Relaxed structures from a DFT study of these cases:
- Sn on Ga's site with added H near the interface of amorphous Al2O3 on β-Ga2O3(-201)
- Sn on Ga's site near the interface of amorphous Al2O3 on β-Ga2O3(-201)

They can include metastable forms and reference structures, such as a clean host or a free molecule. Learned potentials proposed many of the starting structures, and made any amorphous part.

A periodic cell (Al48Ga59HO162Sn, charge +2), relaxed in r2SCAN:
271
Lattice="10.5862 0 0 0.3246 10.5813 0 0 0 25.3893" pbc="T T T"
Al 0.451 9.938 0.029
Ga 5.965 8.68 0.128
Ga 3.675 6.655 0.213
Ga 7.823 0.143 0.421
Ga 9.876 2.256 0.351
Ga 1.687 4.231 0.452
O 3.375 4.855 0.827
O 5.441 6.942 0.791
O 7.598 9.076 1.041
O 0.98 2.671 1.101
O 0.393 5.514 1.078
O 4.759 9.946 1.105
O 9.585 0.469 1.184
O 3.879 1.908 1.242
O 6.208 4.016 1.158
O 8.385 6.135 1.166
O 6.647 1.429 1.266
O 2.61 7.686 1.286
O 10.485 8.489 1.309
O 1.845 10.427 1.316
O 8.823 3.382 1.423
Ga 6.46 5.881 2.013
Ga 4.343 3.757 2.082
Ga 2.08 1.595 2.231
Ga 1.038 7.179 2.233
Ga 8.691 8.019 2.179
Ga 3.213 9.271 2.157
Ga 5.074 0.785 2.409
Ga 7.275 2.894 2.473
Ga 9.389 4.94 2.473
Ga 10.845 10.107 2.625
O 4.947 5.301 3.133
O 2.773 3.201 3.175
O 7.127 7.351 3.16
O 3.322 0.375 3.299
O 5.512 2.518 3.332
O 9.901 6.708 3.258
O 7.676 4.631 3.362
O 2.07 6.033 3.441
O 4.284 8.19 3.43
O 1.494 8.824 3.402
O 0.636 1.066 3.498
O 9.267 9.435 3.46
O 6.451 10.255 3.521
O 8.323 1.768 3.612
O 10.521 3.933 3.59
Ga 3.788 6.492 3.938
Ga 5.992 8.528 4.002
Ga 7.8 0.094 4.138
Ga 10.015 2.259 4.136
Ga 1.665 4.353 4.06
Ga 3.211 0.502 5.145
Ga 9.769 6.876 5.116
Ga 5.399 2.635 5.179
Ga 7.588 4.759 5.199
Ga 1.395 8.948 5.229
O 4.899 0.958 5.738
O 7.082 3.086 5.775
O 9.282 5.213 5.759
O 0.854 7.283 5.762
O 3.069 9.425 5.781
O 1.512 4.482 5.94
O 3.679 6.597 5.868
O 8.626 8.044 5.946
O 5.873 8.697 5.899
O 7.704 0.25 5.987
O 2.084 1.696 5.971
O 9.893 2.386 5.997
O 4.249 3.825 5.95
O 6.437 5.952 5.95
O 10.814 10.156 5.981
Ga 2.7 3.229 6.946
Ga 4.884 5.373 6.912
Ga 1.921 6.227 6.928
Ga 7.073 7.484 6.941
Ga 4.118 8.334 6.935
Ga 0.519 1.125 6.965
Ga 8.134 2.015 6.992
Ga 10.319 4.135 6.982
Ga 9.248 9.582 6.956
Ga 6.275 10.465 6.952
O 9.342 0.767 7.994
O 6.582 1.419 8.002
O 0.949 2.898 8.001
O 8.765 3.555 8.023
O 3.131 5.014 7.968
O 0.402 5.647 8.049
O 5.293 7.107 7.981
O 2.552 7.74 8.005
O 7.479 9.215 7.98
O 4.742 9.871 7.987
O 1.55 0.07 8.229
O 3.726 2.203 8.239
O 5.894 4.332 8.239
O 8.094 6.427 8.227
O 10.274 8.53 8.218
Ga 3.262 0.494 8.728
Ga 5.439 2.626 8.742
Ga 1.392 8.961 8.728
Ga 7.603 4.749 8.769
Ga 9.794 6.847 8.752
Ga 9.226 0.894 9.835
Ga 0.809 3.041 9.844
Ga 3.049 5.109 9.781
Ga 5.194 7.255 9.83
Ga 7.378 9.354 9.827
O 0.328 1.358 10.418
O 6.88 7.682 10.43
O 9.06 9.802 10.42
O 2.5 3.492 10.466
O 4.678 5.598 10.497
O 3.141 0.625 10.607
O 8.073 2.095 10.618
O 5.341 2.749 10.62
O 10.237 4.231 10.642
O 9.728 6.99 10.644
O 4.037 8.453 10.613
O 1.265 9.045 10.614
O 6.217 10.562 10.59
O 7.511 4.882 10.656
O 2.045 6.15 11.027
Ga 1.363 0.3 11.631
Ga 6.529 1.496 11.614
Ga 3.584 2.32 11.581
Ga 8.698 3.613 11.643
Ga 5.814 4.479 11.63
Ga 4.693 9.983 11.612
Ga 10.755 5.76 11.712
Ga 7.895 6.637 11.698
Ga 2.484 7.993 11.661
Ga 10.1 8.733 11.655
O 2.025 1.822 12.634
O 4.227 3.87 12.623
O 10.732 10.268 12.631
O 4.76 1.149 12.686
O 6.972 3.278 12.721
O 6.339 6.042 12.693
O 8.557 8.162 12.668
O 2.876 9.656 12.671
O 7.543 0.443 12.837
O 9.72 2.544 12.848
O 9.099 5.427 12.773
O 0.707 7.515 12.825
O 5.746 8.942 12.834
Sn 2.926 5.254 12.948
O 1.109 4.632 12.973
O 3.544 7.086 13.022
Ga 9.233 0.867 13.369
Ga 7.425 9.36 13.44
Ga 0.81 2.892 13.46
Ga 5.303 7.313 13.488
Al 4.666 1.202 14.491
Al 6.924 3.361 14.524
Al 2.78 9.738 14.457
Al 9.128 5.502 14.597
Al 0.543 7.667 14.642
O 4.445 10.15 14.933
O 6.287 1.757 14.982
O 3.106 5.237 15.036
O 1.295 0.291 15.126
O 8.57 3.875 15.07
O 9.077 0.995 15.199
O 5.716 4.52 15.203
O 10.764 5.979 15.162
H 3.461 6.125 15.235
O 2.154 8.243 15.211
O 3.523 2.349 15.301
O 0.767 2.987 15.285
O 8.002 6.686 15.308
O 5.294 7.335 15.345
O 7.249 9.484 15.273
O 9.963 8.774 15.422
Al 6.454 6.067 15.95
Al 1.86 1.734 16.021
Al 7.269 0.691 16.143
Al 4.156 3.869 16.059
Al 9.607 2.733 16.249
Al 5.538 9.068 16.193
Al 10.455 10.377 16.22
Al 8.435 8.315 16.464
Al 1.161 5.186 16.572
Al 2.297 8.354 17.049
O 5.614 0.147 17.057
O 0.08 1.405 17.134
O 7.935 2.287 17.053
O 2.68 4.295 17.241
O 10.404 4.174 17.266
O 3.922 9.077 17.265
O 8.696 10.22 17.252
O 6.914 5.245 17.418
O 1.446 6.804 17.363
O 6.722 8.087 17.351
O 1.01 9.518 17.462
O 2.591 1.082 17.552
O 5.061 3.516 17.643
O 9.278 7.186 17.722
Al 4.071 0.165 17.936
Al 6.945 3.403 18.118
Al 1.05 0.482 18.315
Al 8.176 5.944 18.408
Al 3.757 4.152 18.667
Al 0.278 7.422 18.741
Al 7.767 0.533 18.861
Al 10.138 4.089 19.009
O 8.398 4.25 19.042
Al 6.593 8.275 19.139
O 6.588 1.906 19.16
O 4.123 5.583 19.618
O 10.664 5.742 19.581
O 2.072 7.928 19.581
O 4.332 0.46 19.675
O 7.447 6.815 19.747
O 4.886 8.362 19.707
O 7.519 9.633 19.724
O 9.132 0.697 19.897
O 0.444 2.861 19.87
O 3.424 2.966 19.929
O 10.269 8.597 19.94
O 1.155 0.178 19.971
Al 3.573 7.195 20.11
Al 5.173 2.077 20.275
Al 1.92 3.075 20.834
Al 4.388 9.727 20.812
Al 10.513 1.272 20.931
O 5.764 3.723 20.939
Al 1.206 9.115 20.87
Al 9.03 9.607 20.9
Al 4.99 5.302 21.326
Al 0.3 5.825 21.338
Al 7.955 6.496 21.425
O 1.635 4.66 21.681
O 9.216 5.237 21.848
O 4.059 6.861 21.783
O 2.891 9.419 21.771
O 8.623 8.033 21.942
O 10.582 10.241 21.933
O 5.367 1.478 21.967
O 1.569 1.823 21.963
O 0.896 7.336 21.998
O 6.371 6.228 22.083
O 5.526 9.316 22.087
O 9.486 2.211 22.243
O 8.124 10.565 22.319
Al 6.138 0.074 22.75
O 4.258 4.4 22.748
Al 5.581 3.136 22.759
Al 5.46 7.639 22.833
Al 8.873 3.731 22.909
Al 9.238 0.653 23.232
Al 2.625 4.753 23.182
O 7.17 3.697 23.478
Al 3.089 9.405 23.566
Al 1.728 1.714 23.689
Al 0.969 7.372 23.739
Al 8.61 8.283 23.696
O 6.899 7.955 23.997
O 3.044 0.524 24.105
O 2.046 3.401 24.163
O 2.178 6.13 24.219
O 9.857 7.035 24.241
O 4.248 8.145 24.188
O 1.511 8.953 24.266
O 0.224 1.027 24.366
O 5.253 2.417 24.406
O 9.738 4.141 24.416
O 9.394 9.728 24.409
O 6.188 10.497 24.505
O 8.249 1.675 24.681
Al 4.477 0.968 25.145
Al 6.804 2.877 25.138
Al 9.577 5.653 25.3

A periodic cell (Al48Ga59HO162Sn, charge +2), relaxed in r2SCAN:
271
Lattice="10.5862 0 0 0.3246 10.5813 0 0 0 25.3893" pbc="T T T"
Al 0.464 9.924 0.027
Ga 5.977 8.674 0.134
Ga 3.688 6.649 0.216
Ga 9.886 2.246 0.346
Ga 7.832 0.137 0.419
Ga 1.697 4.227 0.438
O 3.384 4.849 0.821
O 5.454 6.936 0.791
O 7.608 9.072 1.045
O 0.991 2.666 1.087
O 0.404 5.507 1.071
O 4.77 9.945 1.103
O 9.595 0.463 1.18
O 3.887 1.905 1.236
O 6.213 4.013 1.157
O 8.396 6.128 1.157
O 6.659 1.427 1.264
O 2.618 7.683 1.28
O 10.494 8.484 1.304
O 1.854 10.423 1.309
O 8.822 3.379 1.405
Ga 6.467 5.874 2.014
Ga 4.349 3.754 2.079
Ga 2.088 1.594 2.223
Ga 1.046 7.176 2.229
Ga 8.701 8.014 2.177
Ga 3.219 9.268 2.154
Ga 5.077 0.785 2.409
Ga 7.279 2.892 2.472
Ga 9.394 4.938 2.465
Ga 10.852 10.105 2.622
O 4.95 5.298 3.132
O 2.776 3.2 3.168
O 7.134 7.348 3.159
O 3.326 0.377 3.292
O 5.515 2.518 3.328
O 9.905 6.708 3.25
O 7.679 4.631 3.35
O 2.075 6.031 3.432
O 4.289 8.187 3.421
O 1.499 8.823 3.397
O 0.642 1.066 3.491
O 9.273 9.434 3.458
O 6.457 10.255 3.514
O 8.33 1.767 3.603
O 10.526 3.931 3.576
Ga 3.791 6.49 3.936
Ga 5.996 8.528 3.993
Ga 7.805 0.095 4.131
Ga 10.02 2.259 4.13
Ga 1.669 4.352 4.055
Ga 3.201 0.518 5.136
Ga 9.763 6.884 5.108
Ga 5.389 2.647 5.175
Ga 7.573 4.771 5.188
Ga 1.389 8.954 5.226
O 4.891 0.969 5.73
O 9.268 5.22 5.741
O 7.075 3.095 5.763
O 0.847 7.289 5.755
O 3.064 9.44 5.767
O 4.237 3.837 5.943
O 1.503 4.49 5.932
O 6.42 5.96 5.938
O 3.669 6.605 5.861
O 8.618 8.054 5.939
O 5.865 8.708 5.887
O 7.696 0.262 5.979
O 2.077 1.713 5.964
O 9.885 2.396 5.987
O 10.806 10.167 5.972
Ga 2.692 3.249 6.95
Ga 4.864 5.383 6.914
Ga 1.912 6.234 6.932
Ga 7.058 7.494 6.926
Ga 4.108 8.346 6.919
Ga 9.238 9.596 6.948
Ga 6.265 10.478 6.942
Ga 0.512 1.137 6.955
Ga 8.122 2.027 6.983
Ga 10.308 4.146 6.965
O 9.329 0.783 7.986
O 6.57 1.433 8
O 0.937 2.907 7.989
O 8.758 3.565 8.018
O 3.117 5.023 7.978
O 0.372 5.657 8.023
O 5.282 7.12 7.965
O 2.541 7.766 7.976
O 7.466 9.231 7.968
O 4.735 9.88 7.98
O 1.54 0.086 8.22
O 3.716 2.212 8.234
O 5.885 4.337 8.223
O 8.074 6.44 8.21
O 10.262 8.55 8.212
Ga 3.252 0.503 8.716
Ga 5.424 2.639 8.743
Ga 7.589 4.761 8.749
Ga 9.776 6.865 8.724
Ga 1.384 8.974 8.719
Ga 9.198 0.928 9.823
Ga 0.808 3.042 9.827
Ga 3.006 5.149 9.815
Ga 5.175 7.263 9.812
Ga 7.343 9.386 9.81
O 0.3 1.374 10.419
O 6.855 7.712 10.417
O 9.023 9.837 10.41
O 2.48 3.507 10.466
O 4.668 5.61 10.471
O 5.864 0.01 10.585
O 3.121 0.637 10.597
O 8.046 2.124 10.621
O 5.31 2.778 10.625
O 7.494 4.903 10.637
O 9.674 7.013 10.616
O 4.019 8.448 10.612
O 1.248 9.094 10.6
O 10.253 4.231 10.658
O 1.895 6.287 10.775
Ga 1.349 0.283 11.599
Ga 6.497 1.524 11.619
Ga 3.557 2.347 11.569
Ga 8.674 3.651 11.632
Ga 5.779 4.52 11.617
Ga 0.229 5.795 11.605
Ga 2.456 7.931 11.615
Ga 10.074 8.764 11.608
Ga 4.661 9.992 11.599
Ga 7.892 6.662 11.65
O 2.008 1.823 12.62
O 4.214 3.882 12.646
O 2.867 9.627 12.646
O 10.712 10.278 12.632
O 4.73 1.171 12.687
O 6.935 3.315 12.722
O 9.104 5.437 12.726
O 6.348 6.063 12.696
O 8.552 8.176 12.666
O 7.52 0.468 12.836
O 9.695 2.583 12.84
O 0.697 7.546 12.758
O 5.726 8.96 12.817
O 1.181 4.729 13.022
O 3.525 6.976 12.978
Ga 9.215 0.895 13.35
Ga 0.799 2.916 13.398
Ga 7.407 9.375 13.426
Sn 3.057 5.168 13.477
Ga 5.274 7.333 13.461
H 0.565 5.48 14.211
Al 2.777 9.748 14.421
Al 4.641 1.219 14.494
Al 6.842 3.399 14.526
Al 8.952 5.54 14.517
Al 0.504 7.793 14.533
O 10.696 6.009 14.947
O 4.429 10.163 14.917
O 6.257 1.783 14.99
O 1.276 0.266 15.119
O 8.501 3.916 15.051
O 2.115 8.254 15.146
O 9.072 1.006 15.185
O 0.727 2.935 15.224
O 5.601 4.558 15.223
O 7.944 6.724 15.31
O 5.291 7.395 15.31
O 7.241 9.51 15.263
O 3.504 2.335 15.354
O 2.854 5.061 15.401
O 9.93 8.79 15.399
Al 1.828 1.704 16.023
Al 6.384 6.123 15.989
Al 7.261 0.708 16.133
Al 9.615 2.746 16.201
Al 4.104 3.838 16.202
Al 5.524 9.083 16.165
Al 10.455 10.386 16.201
Al 8.413 8.336 16.462
Al 1.434 5.104 16.691
O 5.605 0.147 17.047
O 7.955 2.299 17.022
Al 2.303 8.334 16.973
O 0.092 1.397 17.122
O 10.504 4.196 17.206
O 3.916 9.061 17.242
O 8.692 10.221 17.241
O 1.458 6.787 17.321
O 6.708 8.073 17.34
O 6.921 5.247 17.405
O 1.003 9.482 17.442
O 2.703 4.14 17.532
O 2.581 1.042 17.552
O 5.122 3.481 17.711
O 9.291 7.191 17.69
Al 4.067 0.143 17.937
Al 6.994 3.385 18.123
Al 1.046 0.445 18.313
Al 8.206 5.935 18.378
Al 0.304 7.414 18.719
Al 3.878 4.09 18.821
Al 7.796 0.495 18.865
Al 10.211 4.079 18.955
O 8.466 4.237 18.978
Al 6.604 8.248 19.137
O 6.65 1.88 19.172
O 10.701 5.73 19.555
O 2.088 7.877 19.594
O 4.377 0.43 19.672
O 4.197 5.571 19.676
O 7.478 6.789 19.732
O 4.901 8.337 19.71
O 7.545 9.598 19.718
O 0.483 2.842 19.849
O 9.173 0.662 19.882
O 10.289 8.57 19.932
O 1.182 0.142 19.967
O 3.501 2.9 20.044
Al 3.595 7.173 20.142
Al 5.238 2.033 20.298
Al 1.944 3.041 20.843
Al 4.412 9.706 20.813
Al 10.54 1.244 20.93
O 5.82 3.709 20.946
Al 1.228 9.079 20.87
Al 9.059 9.577 20.901
Al 0.333 5.804 21.316
Al 5.045 5.293 21.359
Al 7.992 6.48 21.413
O 1.672 4.642 21.667
O 9.248 5.217 21.828
O 4.091 6.849 21.816
O 2.915 9.394 21.77
O 8.65 8.015 21.94
O 10.604 10.213 21.93
O 5.415 1.457 21.984
O 1.565 1.794 21.966
O 0.916 7.314 21.993
O 6.414 6.229 22.09
O 5.553 9.301 22.087
O 9.499 2.19 22.231
O 8.15 10.54 22.311
Al 6.17 0.048 22.76
Al 5.615 3.118 22.769
O 4.299 4.387 22.76
Al 5.488 7.632 22.845
Al 8.898 3.715 22.9
Al 9.258 0.635 23.229
Al 2.659 4.743 23.175
O 7.198 3.691 23.485
Al 3.106 9.393 23.568
Al 1.743 1.701 23.692
Al 0.987 7.355 23.735
Al 8.631 8.268 23.695
O 6.922 7.95 24.003
O 3.063 0.514 24.101
O 2.07 3.389 24.151
O 2.198 6.116 24.212
O 9.874 7.02 24.235
O 4.272 8.145 24.197
O 1.526 8.938 24.261
O 0.238 1.012 24.362
O 5.278 2.406 24.41
O 9.765 4.128 24.405
O 9.411 9.714 24.407
O 6.211 10.485 24.511
O 8.264 1.66 24.673
Al 4.495 0.96 25.145
Al 6.827 2.871 25.147
Al 9.589 5.639 25.294

A periodic cell (Al48Ga59HO162Sn, charge +2), relaxed in r2SCAN:
271
Lattice="10.5862 0 0 0.3246 10.5813 0 0 0 25.3893" pbc="T T T"
Al 0.48 9.922 0.02
Ga 5.993 8.676 0.129
Ga 3.698 6.652 0.212
Ga 9.893 2.243 0.349
Ga 7.837 0.14 0.417
Ga 1.706 4.225 0.446
O 3.392 4.853 0.813
O 5.468 6.936 0.778
O 7.622 9.073 1.038
O 0.997 2.662 1.082
O 0.422 5.513 1.061
O 8.417 6.135 1.14
O 4.782 9.951 1.097
O 9.604 0.461 1.17
O 3.894 1.908 1.237
O 6.215 4.019 1.161
O 6.668 1.433 1.261
O 2.628 7.688 1.271
O 10.506 8.483 1.292
O 1.864 10.422 1.302
O 8.816 3.378 1.39
Ga 6.469 5.875 2.014
Ga 4.354 3.757 2.08
Ga 2.094 1.593 2.224
Ga 1.057 7.178 2.225
Ga 8.71 8.011 2.171
Ga 3.229 9.269 2.152
Ga 5.083 0.787 2.415
Ga 7.282 2.892 2.479
Ga 9.395 4.94 2.453
Ga 10.859 10.104 2.617
O 4.952 5.302 3.129
O 7.139 7.347 3.149
O 2.776 3.205 3.16
O 9.911 6.707 3.244
O 3.33 0.375 3.29
O 5.517 2.518 3.329
O 7.684 4.634 3.345
O 2.081 6.03 3.426
O 4.297 8.185 3.415
O 1.505 8.823 3.393
O 9.28 9.433 3.449
O 0.646 1.066 3.483
O 6.466 10.25 3.509
O 8.338 1.762 3.596
O 10.528 3.928 3.56
Ga 3.794 6.491 3.941
Ga 6.002 8.525 3.996
Ga 7.812 0.09 4.132
Ga 10.025 2.258 4.129
Ga 1.667 4.354 4.053
Ga 3.2 0.511 5.139
Ga 9.764 6.88 5.106
Ga 5.387 2.642 5.179
Ga 7.574 4.766 5.188
Ga 1.389 8.949 5.225
O 4.894 0.959 5.722
O 9.272 5.213 5.732
O 0.85 7.282 5.747
O 7.077 3.087 5.753
O 3.066 9.431 5.762
O 4.234 3.832 5.941
O 1.5 4.486 5.927
O 6.419 5.954 5.938
O 3.67 6.601 5.862
O 8.617 8.048 5.935
O 5.867 8.701 5.888
O 7.696 0.253 5.978
O 2.073 1.706 5.959
O 9.883 2.389 5.983
O 10.804 10.16 5.97
Ga 4.863 5.377 6.919
Ga 1.908 6.229 6.933
Ga 7.06 7.486 6.931
Ga 4.106 8.339 6.924
Ga 6.264 10.469 6.944
Ga 0.508 1.131 6.958
Ga 8.119 2.019 6.982
Ga 2.686 3.243 6.95
Ga 10.303 4.14 6.966
Ga 9.238 9.586 6.953
O 9.325 0.773 7.985
O 6.564 1.427 7.992
O 0.929 2.899 7.984
O 8.749 3.56 8.006
O 3.111 5.018 7.976
O 0.37 5.652 8.02
O 5.28 7.113 7.969
O 2.538 7.76 7.977
O 7.464 9.22 7.971
O 4.73 9.873 7.978
O 1.535 0.074 8.218
O 3.715 2.198 8.22
O 5.884 4.329 8.222
O 8.077 6.43 8.212
O 10.261 8.535 8.214
Ga 3.247 0.496 8.716
Ga 5.418 2.632 8.74
Ga 9.776 6.852 8.745
Ga 1.379 8.964 8.727
Ga 7.588 4.753 8.757
Ga 9.189 0.91 9.826
Ga 0.783 3.041 9.826
Ga 2.986 5.138 9.815
Ga 5.171 7.248 9.82
Ga 7.343 9.362 9.818
O 0.291 1.365 10.413
O 2.472 3.481 10.437
O 6.85 7.693 10.43
O 9.023 9.818 10.415
O 4.649 5.597 10.472
O 3.112 0.62 10.596
O 8.028 2.109 10.603
O 5.296 2.76 10.618
O 10.206 4.232 10.616
O 7.478 4.894 10.641
O 9.67 7.002 10.632
O 4.01 8.428 10.628
O 1.243 9.081 10.61
O 6.181 10.568 10.587
O 1.89 6.272 10.801
Ga 1.334 0.273 11.598
Ga 6.485 1.512 11.608
Ga 3.537 2.333 11.569
Ga 8.659 3.637 11.622
Ga 5.759 4.503 11.614
Ga 0.2 5.769 11.645
Ga 2.441 7.922 11.628
Ga 10.068 8.743 11.632
Ga 4.649 9.981 11.598
Ga 7.889 6.639 11.681
O 1.993 1.789 12.63
O 4.194 3.869 12.633
O 10.702 10.269 12.63
O 4.719 1.159 12.687
O 6.925 3.301 12.706
O 6.323 6.047 12.687
O 8.534 8.169 12.673
O 2.86 9.62 12.662
O 7.502 0.456 12.83
O 9.664 2.554 12.824
O 9.101 5.427 12.752
O 0.675 7.525 12.791
O 5.694 8.948 12.834
O 1.161 4.624 12.872
O 3.485 6.974 13.027
Ga 9.198 0.872 13.35
Ga 0.765 2.899 13.382
Sn 2.951 5.133 13.385
Ga 7.381 9.367 13.41
Ga 5.258 7.306 13.451
Al 2.78 9.789 14.429
Al 4.641 1.239 14.491
Al 6.853 3.398 14.504
Al 9.098 5.505 14.575
Al 0.459 7.661 14.585
O 4.421 10.182 14.949
O 6.265 1.783 14.978
H 2.817 7.479 14.986
O 1.26 0.238 15.15
O 8.509 3.893 15.059
O 10.739 5.997 15.129
O 2.169 8.195 15.106
O 9.065 0.986 15.184
O 0.714 2.928 15.206
O 5.601 4.546 15.185
O 3.484 2.361 15.322
O 2.863 5.16 15.327
O 7.953 6.689 15.282
O 5.269 7.394 15.314
O 7.242 9.495 15.254
O 9.966 8.774 15.428
Al 6.382 6.083 15.916
Al 1.817 1.725 16.006
Al 7.276 0.704 16.113
Al 4.052 3.897 16.149
Al 9.604 2.753 16.193
Al 5.52 9.092 16.193
Al 10.47 10.376 16.22
Al 8.382 8.321 16.396
Al 1.294 5.214 16.526
O 5.621 0.171 17.04
O 7.942 2.275 17.034
O 0.076 1.434 17.113
O 10.453 4.2 17.194
O 8.702 10.217 17.232
O 6.706 8.102 17.334
O 3.94 9.108 17.321
O 6.842 5.234 17.382
O 1.398 6.858 17.405
O 2.648 4.253 17.45
O 1.032 9.565 17.494
O 2.584 1.113 17.552
O 5.058 3.474 17.674
O 9.178 7.151 17.662
Al 2.348 8.379 17.661
Al 4.086 0.224 17.929
Al 6.938 3.366 18.088
Al 1.035 0.554 18.327
Al 8.106 5.894 18.362
Al 10.66 7.334 18.645
Al 7.816 0.531 18.833
Al 3.808 4.13 18.756
Al 10.175 4.076 18.929
O 8.419 4.226 18.962
Al 6.659 8.278 19.121
O 6.632 1.89 19.167
O 2.332 8.064 19.486
O 10.652 5.732 19.557
O 4.375 0.466 19.674
O 4.21 5.578 19.667
O 7.482 6.794 19.73
O 4.997 8.358 19.746
O 7.599 9.62 19.705
O 0.478 2.86 19.836
O 9.198 0.683 19.858
O 10.363 8.556 19.886
O 1.206 0.194 19.971
O 3.489 2.946 20.014
Al 3.714 7.196 20.157
Al 5.231 2.066 20.298
Al 1.942 3.064 20.831
Al 1.269 9.134 20.847
Al 4.446 9.736 20.812
Al 10.544 1.273 20.932
Al 9.086 9.596 20.88
O 5.835 3.711 20.962
Al 0.33 5.813 21.312
Al 5.059 5.282 21.364
Al 8.001 6.483 21.408
O 1.67 4.657 21.663
O 9.254 5.224 21.832
O 4.117 6.851 21.828
O 2.941 9.415 21.763
O 0.976 7.333 21.93
O 8.685 8.02 21.908
O 10.618 10.215 21.902
O 5.418 1.464 21.983
O 1.569 1.822 21.964
O 6.429 6.229 22.092
O 5.567 9.319 22.101
O 9.503 2.197 22.228
O 8.169 10.545 22.302
Al 6.19 0.065 22.762
Al 5.626 3.12 22.78
O 4.301 4.385 22.76
Al 5.516 7.643 22.849
Al 8.905 3.722 22.907
Al 9.269 0.643 23.232
Al 2.663 4.747 23.173
O 7.209 3.698 23.493
Al 3.135 9.409 23.564
Al 1.756 1.712 23.691
Al 1.022 7.374 23.688
Al 8.659 8.278 23.67
O 6.953 7.958 23.991
O 3.082 0.53 24.097
O 2.074 3.4 24.152
O 2.221 6.137 24.188
O 9.912 7.026 24.193
O 4.297 8.159 24.194
O 1.548 8.951 24.238
O 0.251 1.014 24.351
O 5.295 2.409 24.417
O 9.78 4.14 24.401
O 9.433 9.715 24.393
O 6.235 10.492 24.513
O 8.277 1.659 24.666
Al 4.513 0.964 25.153
Al 6.843 2.88 25.158
Al 9.618 5.659 25.278
